{"formula": "InGaZnO4 (amorphous, quench rate = 3 K/ps)", "case": "Ga atom (bonded to 4 O at 1.81 to 1.90 Å), non-defective cell, melt-quench realization 4", "xc": "r2SCAN with semicore states", "remark": "such values missed their lab check; a learned potential made the glass; the sign means little, as η is near 1", "NQCC C_Q for Ga-71 [MHz]": -27.5}